compound & case & functional & remark & result \\
\hline
a single Ru adatom on a free monolayer of MoS2, with one top S in 16 missing & unreacted with the surface & HSE06+D3(BJ)//r2SCAN+rVV10 & the same calculation in r2SCAN+rVV10 missed its lab check & binding energy against the free atom (positive if bound) 4.95 eV \\
a-SiO$_2$ (4.1 OH/nm²) & reaction O-H* + MoO2Br2 → O-MoO2Br* + HBr at a full inhibitor layer of acetic acid (bound by AcOH + OH* → C2H3O2* + H2O; 3.4 per nm²), 10 Pa gas pressure, 1.45 nm² cell & transition-state theory on ωB97M-V//r2SCAN+rVV10 & not checked against measurements; one patch of a glass that a learned potential made; the slab has a lower form; with estimated vibrations & log10 of the net rate per site in s⁻¹, ignoring competing reactions (250 °C) -6.8; log10 of the net rate per site in s⁻¹, ignoring competing reactions (400 °C) -5.5; log10 of the net rate per site in s⁻¹, ignoring competing reactions (550 °C) -4.7 \\
Ag at the Σ11 (332)[1-10] STGB of Cu (fcc) & occupying Cu lattice sites, 0.83 solutes per nm² & LAK + Landauer transport & the same calculation in r2SCAN missed its lab check on pure metals' clean boundaries; may not be converged & specific resistance added to the clean boundary's 0.002 fΩ m²; specific resistance 0.189 fΩ m²; mean electron reflection probability 17.5 %; Landauer conductance per area 0.9244 ×10¹⁵ S/m² \\
otherwise Cl-covered Si(001)-2×1 & reaction CH3* + H* → CH4(g) (recombinative desorption) at the two atoms of one dimer (Ge-CH3 and Ge-H), 2.36 nm² cell & transition-state theory on HSE06-D3(BJ)//r2SCAN+rVV10 & r2SCAN+rVV10 missed its lab check on barriers & log10 of the rate constant of crossing the barrier in s⁻¹ (400 °C) -4.2; log10 of the rate constant of crossing the barrier in s⁻¹ (600 °C) -0.1; log10 of the rate constant of crossing the barrier in s⁻¹ (800 °C) 2.5; log10 of the rate constant of crossing the barrier in s⁻¹ (1000 °C) 4.3 \\
a-In–Ga–Zn–O with cation ratio In:Ga:Zn = 1:3:2 & Ga atom (bonded to 4 O; 3.87 Å from the defect) at an O vacancy (charge 0; the missing O was bonded to 1 In, 1 Ga and 1 Zn; nearest metals Zn at 1.7 Å, In at 2.0 Å, Ga at 2.6 Å, Zn at 3.2 Å and Ga at 3.6 Å) & r2SCAN & such values missed their lab check; a learned potential made the glass; the sign means little, as η is near 1 & quadrupole coupling C_Q of ⁷¹Ga -8.9 MHz; field-gradient asymmetry η 0.99 \\
the reaction SiI3OH* → SiI2OH* + I* on Mo/Si-terminated tetragonal MoSi2(110) & - & RPBE//rev-vdW-DF2 & not checked against measurements & reaction energy (each species adsorbed separately) -0.82 eV \\
lithium–bismuth neutral-atom pair in isolation & putative electronic ground state & scalar-relativistic r2SCAN & - & energy of the next electron configuration found above the lowest (2.2 Å apart) 0.40 eV; energy of the next electron configuration found above the lowest (2.4 Å apart) 0.61 eV \\
*MoOF → *MoF + *O over Mo(321) & - & harmonic transition-state theory on RPBE//rev-vdW-DF2 & - & log10 of the forward rate constant in s⁻¹ (200 °C) 9.8; log10 of the forward rate constant in s⁻¹ (300 °C) 10.5; log10 of the forward rate constant in s⁻¹ (400 °C) 11.0; log10 of the backward rate constant in s⁻¹ (300 °C, per site at unit coverages) 7.5 \\
HfCp2Cl2 adsorbed on 4H-SiC(0001), with one OH on each top Si atom & undissociated, 1.02 molecules/nm² & ωB97M-V//r2SCAN+rVV10 & not checked against measurements; an idealized termination & adsorption energy (negative if bound) -0.81 eV \\
clean (0001) surface of ruthenium & reaction [C6H17N2Si]* + Ru(PhEt)(Et-chd) → [C6H17N2Si]Ru(PhEt)* + Et-chd (Ru(PhEt)(Et-chd) = (1-ethyl-1,4-cyclohexadiene)(ethylbenzene)ruthenium) at a full inhibitor layer of bis(dimethylamino)dimethylsilane (bound by SiMe2(NMe2)2 → SiC6H17N2* + ½ H2; 1.9 per nm²), 10 Pa gas pressure, 1.57 nm² cell & transition-state theory on optB88-vdW//r2SCAN+rVV10 & not checked against measurements; from a constrained structure, not a true saddle; the separated products may be too high; with estimated vibrations & log10 of the net rate per site in s⁻¹, ignoring competing reactions (150 °C) -22.6; log10 of the net rate per site in s⁻¹, ignoring competing reactions (250 °C) -18.4; log10 of the net rate per site in s⁻¹, ignoring competing reactions (350 °C) -15.4 \\
substrate-free HfO$_2$ film 6 cation layers thick, cut parallel to the (100) plane of the antipolar Pbca crystal & Miller indices refer to a 10.0 × 5.2 × 5.0 Å cell, 1×2 supercell, clean surfaces & LDA on r2SCAN+rVV10 geometries & not checked against measurements & surface energy (mean of both faces) 2.2 J/m²; energy relative to the bulk monoclinic (P21/c) phase 627.1 meV per cation; energy of the crystal that it was cut from relative to the bulk monoclinic (P21/c) phase 28.9 meV per cation; magnitude of the difference between its faces' vacuum levels 0.03 eV \\
a-Al$_2$O$_3$ (7.2 OH/nm²) & reaction WF6 → WF5* + F* at a full inhibitor layer of bis(dimethylamino)dimethylsilane (bound by SiMe2(NMe2)2 + H* → SiC4H12N* + C2H7N; 1.8 per nm²), simulation cell cross-section 1.11 nm² & r2SCAN+rVV10 & not checked against measurements; a product has no bond to the surface, and might desorb; a surface atom is drawn up, over an unknown barrier; one patch of a glass that a learned potential made; other bonds change too; the slab has a lower form & reaction energy (from the separated reactants to the adsorbed products) -2.30 eV \\
few-layer WSe$_2$ (N = 3) with an AbA-BcB-CaC stacking pattern & site order bottom to top, uppercase = anion, symmetric double-gate doping, T$_{el}$ = 300 K, fixed ions & r2SCAN+rVV10 & not checked against measurements & share of the carriers on layer 1 from the bottom with 1×10¹³ electrons per cm² 0.38; share of the carriers on layer 2 from the bottom with 1×10¹³ electrons per cm² 0.43; share of the carriers on layer 3 from the bottom with 1×10¹³ electrons per cm² 0.19; share of the carriers on layer 1 from the bottom with 3×10¹³ electrons per cm² 0.38; share of the carriers on layer 2 from the bottom with 3×10¹³ electrons per cm² 0.37; share of the carriers on layer 3 from the bottom with 3×10¹³ electrons per cm² 0.25 \\
aqueous-phase Ge–N bond scission by F⁻ in the model cluster Ge(OH)$_3$-NH$_2$ for the oxidised surface of germanium nitride & explicit solvation by 3 further H2O, 1 mol dm⁻³ etchant, by an associative mechanism & DLPNO-CCSD(T)/CBS//B3LYP-D4 plus ωB97M-V/SMD solvation & this method missed its lab check; the change with temperature is unreliable & log10 of the Eyring rate per bond in s⁻¹ (80 °C, 1 mol/L of etchant) 3.3 \\
InGaZnO$_4$ in the amorphous state & O atom (neighbours Zn at 1.94 Å (which has 4 O), In at 2.07 Å (6 O), In at 2.18 Å (6 O), In at 2.34 Å (6 O); 3.59 Å from the defect) at an O vacancy (charge +2; the missing O was bonded to 2 Ga and 1 Zn; nearest metals Zn at 1.9 Å, Ga at 2.1 Å, Ga at 2.7 Å, In at 3.6 Å and Ga at 3.8 Å) & LAK with a full core hole on r2SCAN geometries & such values missed their lab check; a learned potential made the glass; includes a lasting rearrangement of the glass & shift of the onset of the O K-edge absorption (relative to the same atom without the defect) -0.30 eV; shift of the centroid of the O K-edge absorption (relative to the same atom without the defect) 0.55 eV \\
single Cu_Ir defect on a site 0.7 Å under the stepped (211) surface of Ir & - & rev-vdW-DF2 & - & height of Cu above the clean surface's top atoms -0.60 Å; displacement of Cu from the lattice site 0.16 Å; distance from Cu to the nearest Ir 2.64 Å; Bader charge of Cu 0.30 e; largest displacement of a host atom 0.08 Å \\